When the (010) surface of V4NiGa (space group Cmmm) (18.6 Å film) is calculated with DFT (LDA), the workfunction is 5.52 eV. When the (100) surface plane of Sn2Cu (space group Pnma) (8.0 Å film) is calculated with HSEsol, the workfunction is 4.29 eV. We ran GAM on the (10-10) surface of Mg2PdGa3 (space group P63/mmc) (4.5 Å film) and found that its workfunction is 3.74 eV. We ran rev-vdW-DF2 on I substituting for Se (next to 1 Nb and 2 Zr) in a sheet of Zr2NbSe6 (1 in 18) (remark: doubtful) and found that its workfunction is 5.06 eV. We ran DFT-PBEsol on the (100) surface plane of Ag7Au4Sb (space group C2/m) (13.0 Å film) and found that its workfunction is 4.52 eV. We ran DFT-HSE06 on the (100) surface plane of PbTe3 (space group P4/nmm) (11.2 Å film) and found that its workfunction is 4.43 eV. When an ultrathin sheet of ordered Hf0.5Zr0.5VSe4 (space group C2/m) (1 layer) is calculated with rVV10, the workfunction is 5.58 eV. We ran TM on the (11-20) surface plane of SnPdAuAg (space group P3m1) (6.2 Å film) and found that its workfunction is 4.40 eV. We ran DFT-r2SCAN on the (110) surface of Zr2Pt2GaSb (space group I-42d) (6.6 Å film) and found that its workfunction is 4.02 eV. We ran HISS on the (100) surface of TaMo (space group C2/m) (4.0 Å film) (remark: doubtful) and found that its workfunction is 4.17 eV. When the (010) surface plane of AlCu2Co (space group C2/m) (8.1 Å film) is calculated with r2SCAN+rVV10, the workfunction is 4.09 eV. We ran DFT-HSE06 on the (100) surface plane of MoVTa (space group P4/nmm) (4.7 Å film) and found that its workfunction is 3.70 eV. When the (100) surface of TiV3 (space group P4/nmm) (8.9 Å film) is calculated with r2SCAN+rVV10, the workfunction is 3.65 eV. When the (110) surface plane of CoRuZrSc (space group P4mm) (6.7 Å film) is calculated with DFT-r2SCAN (remark: doubtful), the workfunction is 4.25 eV. When the (010) surface plane of ordered InAs0.5Sb0.5 (space group C2/m) (10.1 Å film) is calculated with DFT (LDA), the workfunction is 4.65 eV. We ran DFT-PBEsol on a neutral Br vacancy defect (VBr) in a sheet of ordered BiOCl0.5Br0.5 (under -2% of biaxial strain in its plane, 24-atom cell) (remark: doubtful) and found that its workfunction is 4.53 eV.